tetragonal Rb2Eu2Po2O [I4/mmm, tetragonal]; r2SCAN+rVV10 (remark: the magnetic order is undecided); largest atom-resolved magnetic moment: 6.73 μ_B; spontaneous magnetization: 0.69 T; magnitude of the spin polarisation of the Fermi-level density of states: 100 %; energy of the lowest non-ferromagnetic order relative to the ferromagnetic state: 0.0 meV per magnetic atom
NaLi2AlF6 [R3]; DD-r2SCANH; offset of the lowest direct gap above the band gap computed with DD-r²SCANH: 0.09 eV
tetragonal BeMnF4 [I4_1/amd, tetragonal]; r2SCAN+U; density ρ: 3.60 g/cc; formation energy with respect to competing phases: -3 meV/atom
orthorhombic MgCd [Pmma, orthorhombic]; r2SCAN meta-GGA; magnetic moment: 0.00 μB/atom
tetragonal Ca2B6O11 [P4bm, tetragonal]; r2SCAN meta-GGA; computed direct band gap: 7.26 eV
cubic ThOsO4F4 [F-43m, cubic]; r2SCAN+rVV10; V/N: 28.7 Å^3/atom
Cs2MgPt2Se4 [Fmmm]; HSEsol; computed direct band gap: 2.09 eV; density ρ: 6.14 g/cc
VO2 [Fd-3m]; DFT (PBE); magnetic moment: 0.33 μB/atom